Calculated properties

At the r2SCAN level, an O atom (bonded to 1 Ga and 2 Zn; 2.56 Å from the defect) at interstitial H (charge -1; as H on metal; nearest metals Zn at 1.6 Å, Zn at 1.8 Å, Ga at 3.2 Å, Ga at 3.4 Å and Zn at 3.5 Å) in amorphous Ga-Zn mixed oxide with a molar Ga-to-Zn ratio of 1:2 (remark: not checked against measurements; a learned potential made the glass; usually not the lowest form at this charge; includes a lasting rearrangement of the glass; without the cell's charged background, about 0.2 eV higher per unit of positive charge; with the core hole its sign may differ) shows an initial-state O 1s core-level binding energy shift relative to the O average in the defect-free film of -0.08 eV and an O 1s BE shift (initial state only, same atom, defective minus pristine) of -0.18 eV.

At the PBEsol level, the band of the symmetric C-H stretch of CH3 bonded to Si (3 modes per cell) at the reacting site after the step SiMe3(NMe2) → SiMe3* + NMe2* on bare copper (111) substrate (0.9 nm² cell) (remark: the product may have lower forms) shows a mean internuclear distance r of the bonds taking part in the stretch of 1.107 Å.

According to HSE06-D3(BJ)//r2SCAN+rVV10 with a CCSD(T) cluster correction, the etch step (*O)3SiF + HF(g) + H2O(g) → (*O)2SiF2 + *OH + H2O(g) (HF breaking the Si-O back bond, with H2O as the proton's relay) on α-cristobalite SiO2(101) with 4.9 NH2 per nm² (1.63 nm² cell) (remark: not checked against measurements; a proton is already shared or passed in the adsorbed state; other bonds change too; the surface is metastable, as it has a lower form) has an energy of co-adsorption of both molecules prior to reaction (exothermic negative) of -1.07 eV.

According to HSE06, a defect pair of a B-on-N antisite defect and O substituting for N in h-boron nitride (at the measured lattice, charge 0, spin 1/2, about C1 symmetry, nucleus: N with 3 B at 1.44 to 1.45 Å, 3.25 Å from the atom with the most spin) has a ¹⁴N principal hyperfine coupling constant (smallest in magnitude) of 2.49 MHz, a ¹⁴N HFC principal value Aii (second largest in magnitude) of 2.55 MHz, a principal ¹⁴N hyperfine coupling constant of largest magnitude of 5.06 MHz and a part of the ¹⁴N hyperfine constant a_iso due to core-electron spin polarization of -0.69 MHz.

According to r2SCAN molecular dynamics, the recoil ejection of AlO from the surface of initially clean Al(111) with 3.6 O atoms added per nm² (kick along the outward normal to the group AlO as a whole with ligands that it shared with its neighbours, which has 6 Al-Al, 1 Al-O and 2 O-Al bonds to the surface and whose Al lies 0.61 Å below the highest atom, 0.83 nm² cell at 0 K, one trajectory after a recoil of 12.33 eV) has a strongest force attracting the AlO species back towards the surface of 3.53 eV/Å, an outward z-displacement of AlO at the point of maximum force of 1.44 Å, a polar ejection angle θ of AlO at the moment of escape of 33 deg, an E_trans,∥(AlO) on clearing the surface of 0.40 eV, an internal (rotational + vibrational) kinetic energy of the ejected AlO as it comes clear of 1.07 eV and an instantaneous kinetic energy of the substrate atoms as the AlO breaks clear of 0.68 eV.

According to rev-vdW-DF2, Fe_3 cluster on monolayer MoTe2 (lowest form found, unreacted with the surface) (remark: the same calculation in r2SCAN+rVV10 missed its lab check; an atom lies within the surface; includes the cost of raising sunken adatoms to the surface; rests on an intact structure that is metastable against reacting with the surface) has a −E_form per atom of the adsorbed cluster, relative to isolated adatoms (positive = stable) of -0.76 eV and an energy to remove one atom from the cluster as an isolated adatom of -0.26 eV.

At the r2SCAN with HSE06 band edges level, Au substituting for Ti in rhombohedral barium titanate (remark: a charge may not be stable; such peaks were too low in GaN) shows a vertical emission energy for radiative electron capture by the 0 state of 0.95 eV.

At the RPBE//rev-vdW-DF2 level, the decomposition of SiH4* to SiH3* + H* over Ni/Si-terminated NiSi(111) in the presence of coadsorbed CO (8.6 nm⁻²) (1.16 nm² cell) (remark: the surface itself rearranges; the layer rearranges into a higher form than its reference, and a lower one may exist; the barrier may be too low, as DFT didn't follow the whole path; the reactant is unbound in this method, so this means little) shows an intrinsic activation energy of the surface step, from the adsorbed reactant of 1.73 eV.

According to r2SCAN+rVV10, Y/Mo co-doped tetragonal HfO2 (P42/nmc) with 6.25% Y and 3.12% Mo on the cation sites (stress-free, one quasi-random Hf29Y2MoO64 cell) has a mass per unit volume of 10.089 g cm⁻³.

At the PBE0-D3(BJ)/SMD//B3LYP-D4 level, the aqueous oxidation of the Ge-Ge bond of GeH2(GeH3)-GeH3 (a cluster model of germanium) by H2O2 (no further explicit waters, etchant at 1 mol/L, one-step oxidation) (remark: this method missed its lab check) shows a ΔGRC relative to isolated reactants (T = 25 °C) of 20.7 kJ/mol and a ΔG(separated reactants → product complex) at 25 °C of -319.2 kJ/mol.

According to harmonic transition-state theory on r2SCAN+rVV10//rev-vdW-DF2, the reaction acac* → CH3C(O)CHC(CH2)O* + H* on Ir(100) (acac: acetylacetonate) (remark: the same calculation in rev-vdW-DF2 missed its lab check on barriers) has a log₁₀ of the forward rate constant kf (s⁻¹) at 200 °C of 9.3, a log₁₀ of the forward rate constant kf (s⁻¹) at 300 °C of 9.8, a log₁₀ of the forward rate constant kf (s⁻¹) at 400 °C of 10.2 and a log₁₀(k_−1/s⁻¹), reverse step, per site with θ = 1 for each reacting adsorbate, T = 300 °C of 3.0.

According to RPBE on r2SCAN geometries, substitutional Mg on the Ti site in amorphous Ti47N33O20 (mean over sites) (remark: not checked against measurements; a learned potential made the glass) has a substitutional defect formation energy (bulk Mg and bulk Ti reservoirs) of 1.43 eV.